DFT results

## monoclinic HfGeO4 [C2/c], silver atom occupying a hafnium lattice site (Ag_Hf), 1-in-4 replacement
r²SCAN results
total spin moment ms of the cell: 1.001 Bohr magnetons
maximum spin magnetic moment on a single atom: 0.321 Bohr magnetons

## Sr2YSbO6 [P21/c], Cl substituting for O (site 3 of 3), 1 in 24
r²SCAN results
total spin moment ms of the cell: 1 Bohr magnetons
maximum spin magnetic moment on a single atom: 0.168 Bohr magnetons

## triclinic CuB2SnO6 [P-1], sulfur atom occupying an oxygen lattice site (S_O) (site 1 of 3), 1-in-18 replacement
r²SCAN results
total spin moment ms of the cell: 3 Bohr magnetons
maximum spin magnetic moment on a single atom: 0.728 Bohr magnetons

## hexagonal HfSiC2 [P6_3mc], aluminum atom occupying a silicon lattice site (Al_Si) (site 1 of 2), Al doping level: 8.33%
PBEsol results
remark: doubtful: the k-mesh, or the interpolation on it, may be too coarse
total spin moment ms of the cell: 0.372 Bohr magnetons
maximum spin magnetic moment on a single atom: 0.015 Bohr magnetons

## tetragonal CuInGa4Se8 [P-42m], arsenic atom occupying a selenium lattice site (As_Se) (next to 1 Cu and 2 Ga), 1-in-16 replacement
PBEsol results
remark: doubtful
total spin moment ms of the cell: 0.322 Bohr magnetons
maximum spin magnetic moment on a single atom: 0.087 Bohr magnetons

## tetragonal Ca2CoPt3Si4 [P-4m2], neutral interstitial calcium (Ca_i), supercell of 30 atoms
PBEsol results
remark: doubtful
total spin moment ms of the cell: 0.390 Bohr magnetons

## trigonal Rb2LiAlH6 [P-3m1], neutral lithium vacancy defect (Vac_Li), supercell of 60 atoms
PBEsol results
remark: doubtful: the moment doesn't fit the electron count, so bands are partly filled on this k-mesh
total spin moment ms of the cell: 0.779 Bohr magnetons
maximum spin magnetic moment on a single atom: 0.039 Bohr magnetons

## monoclinic Ba2TeS4 [P2_1/m], phosphorus atom occupying a sulfur lattice site (P_S) (site 1 of 3), 1-in-16 replacement
BLYP results
total spin moment ms of the cell: 1 Bohr magnetons
maximum spin magnetic moment on a single atom: 0.222 Bohr magnetons

## Cs3MnI5 [I4/mcm], Ra substituting for Cs (10-fold site), 1 in 12
r²SCAN results
total spin moment ms of the cell: 19 Bohr magnetons
maximum spin magnetic moment on a single atom: 4.408 Bohr magnetons

## CsCl-type KF, sulfur atom occupying a fluorine lattice site (S_F), 1-in-16 replacement
AM05 results
total spin moment ms of the cell: 1 Bohr magnetons
maximum spin magnetic moment on a single atom: 0.652 Bohr magnetons

## trigonal CsHgAlF6 [P312], neutral hydrogen interstitial (H_i), supercell of 27 atoms
r²SCAN results
total spin moment ms of the cell: 1 Bohr magnetons
maximum spin magnetic moment on a single atom: 0.310 Bohr magnetons

## trigonal LiRuF6 [P312], neutral interstitial fluorine (F_i), supercell of 24 atoms
TASK results
total spin moment ms of the cell: 8 Bohr magnetons
maximum spin magnetic moment on a single atom: 2.263 Bohr magnetons

## MnRh2S4 [I41/amd], Pd substituting for Rh, 1 in 8
PBEsol results
remark: doubtful
total spin moment ms of the cell: 0.184 Bohr magnetons
maximum spin magnetic moment on a single atom: 3.488 Bohr magnetons

## hexagonal Ca3NSb [P6_3/mmc], tin atom occupying an antimony lattice site (Sn_Sb), 1-in-6 replacement
vdW-DF-cx results
remark: doubtful
total spin moment ms of the cell: 0.001 Bohr magnetons
maximum spin magnetic moment on a single atom: 0.000 Bohr magnetons

## tetragonal CdGa2O4 [P-42m], zinc atom occupying a gallium lattice site (Zn_Ga), 1-in-8 replacement
r²SCAN results
total spin moment ms of the cell: 1 Bohr magnetons
maximum spin magnetic moment on a single atom: 0.157 Bohr magnetons

## tetragonal K2MgCl2I2 [I4/mmm], neutral hydrogen interstitial (H_i), supercell of 35 atoms
LDA results
total spin moment ms of the cell: 1 Bohr magnetons

## triclinic NiSe2V2O10 [P-1], neutral vanadium vacancy defect (Va_V), supercell of 30 atoms
SCAN+rVV10 results
total spin moment ms of the cell: 3 Bohr magnetons
maximum spin magnetic moment on a single atom: 1.051 Bohr magnetons

## rhombohedral Ga7AlAs7Sb [R3m], neutral gallium-on-arsenic antisite (Ga_As) (site 5 of 7), supercell of 48 atoms
PBEsol results
remark: doubtful: the moment doesn't fit the electron count, so bands are partly filled on this k-mesh
total spin moment ms of the cell: 0.713 Bohr magnetons
maximum spin magnetic moment on a single atom: 0.077 Bohr magnetons

## rhombohedral NaN3, neutral sodium vacancy defect (Vac_Na), supercell of 32 atoms
PBEsol results
total spin moment ms of the cell: 0.997 Bohr magnetons
maximum spin magnetic moment on a single atom: 0.040 Bohr magnetons

## cubic Zn4B6O13 [I-43m], copper atom occupying a zinc lattice site (Cu_Zn), 1-in-8 replacement
LDA results
total spin moment ms of the cell: 1 Bohr magnetons
maximum spin magnetic moment on a single atom: 0.634 Bohr magnetons

## orthorhombic WMoSSe3 [Pmm2], neutral molybdenum-on-selenium antisite (Mo_Se) (site 2 of 3), supercell of 48 atoms
LDA results
total spin moment ms of the cell: 2 Bohr magnetons
maximum spin magnetic moment on a single atom: 1.750 Bohr magnetons

## FeRh2Se4 [P-1], Au substituting for Fe, 1 in 4
r2SCAN+rVV10 results
remark: doubtful: the moment doesn't fit the electron count, so bands are partly filled on this k-mesh
total spin moment ms of the cell: 3.498 Bohr magnetons
maximum spin magnetic moment on a single atom: 3.314 Bohr magnetons

## monoclinic Cd2SnO4 [C2/m], neutral cadmium-on-tin antisite (Cd_Sn), supercell of 28 atoms
r²SCAN results
total spin moment ms of the cell: 2 Bohr magnetons
maximum spin magnetic moment on a single atom: 0.248 Bohr magnetons

## SrRuTeO6 [P312], neutral O vacancy, 27-atom cell
v2-sregTM results
total spin moment ms of the cell: 5.986 Bohr magnetons
maximum spin magnetic moment on a single atom: 1.454 Bohr magnetons